First-principles data

Formula	Symmetry	System	Theory	Strain energy E_s [meV/atom]	Direction-averaged in-plane stress σ_ip (positive for tension) [GPa]
Cs2PtCl2Br2	Pmm2	-3% biaxial strain in the (001) plane	DFT-PBEsol	5.288	-0.774